Simulation summary

| Crystal | Symmetry | System | Functional | Result |
|---|---|---|---|---|
| NbBr2F | C2/m | - | r²SCAN, from the optical spectrum | ħω_p (Drude) 1.82 eV |
| K2BaGe2Te2O12 | P-3 | - | a learned potential, harmonic, on a structure that the potential relaxed and DFT didn't | lowest zone-center optical phonon frequency (MLIP, imaginary shown as negative) 55 cm⁻¹; ω$_{max}$(Γ) (MLIP, no LO-TO splitting) 751 cm⁻¹; phonon ω$_{min}$ over cell-doubling q (ML potential, < 0 if imaginary) 27 cm⁻¹; largest imaginary phonon frequency from a machine-learning potential (given as negative, 0 if none) 0 cm⁻¹; phonon ω$_{max}$ (MLIP) 757 cm⁻¹; average vibrational frequency calculated with a machine-learned force field 387 cm⁻¹ |
| NaBiTi2O6 | Pc | - | r2SCAN meta-GGA | high-frequency dielectric constant ε$_∞$ 5.83; minimum optical vibrational frequency 55 cm⁻¹; maximum zone-center phonon frequency with LO-TO splitting 891 cm⁻¹; maximum principal refractive index n$_{max}$ 2.49; maximum principal value of the titanium Born effective charge tensor 6.74 e |
| LiCa2NiN2 | Pmmm | - | r2SCAN meta-GGA | E$_{compound}$ − E$_{competing}$ phases -6 meV per atom; total density of states (TDOS) at E$_F$ 0.21 per eV per atom |
| InF | Pbcm | - | r2SCAN meta-GGA | calculated Kane energy parameter of the lowest vertical band-to-band transition 0.10 eV |
| trigonal Ag2 Ba1 Rb4 Sr1 | P3m1 | - | r²SCAN+rVV10 | magnetization M 0.00 μB/atom |
| triclinic F6 H3 N1 | P1 | - | BSE on r²SCAN | N K-edge linear dichroism 18.280 Mb; E$_{CBM}$ − E$_{peak}$ for the first N K-edge XANES peak (BSE) 9.4 eV |
| cubic Ir1 Mg1 Pt6 | Fm$\bar{3}$m | - | r²SCAN, from the optical spectrum | ħω_p (Drude) 6.88 eV |
| rhombohedral Ag1 Bi2 Na1 S4 | R$\bar{3}$m | - | r2SCAN meta-GGA | ρ$_{calc}$ 6.10 g/cm^3; E$_{compound}$ − E$_{competing}$ phases 6 meV per atom; cohesive energy per atom 3.12 eV/atom |
| orthorhombic Pd1 Rb2 Te2 | Immm | - | r2SCAN meta-GGA | high-frequency dielectric constant ε$_∞$ 6.65 |
| orthorhombic Hg1 Pb1 Tl1 Y1 | Pmmm | - | PBEsol, at 300 K with vibrations | PBEsol volume at 300 K including vibrational effects 25.59 Å³ per atom |
| hexagonal CaO (quicklime) | P6$_3$/mmc | temperature: 300, bands: hse06, carriers: holes, doping: 19 | perturbation theory (r²SCAN) | optical dielectric constant (AMSET input) 3.5 |
| tetragonal KLaF$_4$ (potassium lanthanum fluoride) | P4/mmm | - | HSE06 hybrid DFT | calculated band gap E$_g$ 9.00 eV |
| orthorhombic As1 Cu1 Te1 | Pnma | - | r2SCAN meta-GGA | mean atomic volume 24.7 Å³ per atom |
| cubic Co1 O6 Se1 Sr2 | Fm$\bar{3}$m | - | HSE06 hybrid DFT | calculated band gap E$_g$ 2.13 eV |
| orthorhombic ordered Ga$_{0.5}$Al$_{0.5}$ | Cmcm | - | r2SCAN meta-GGA | mean atomic volume 16.8 Å³ per atom |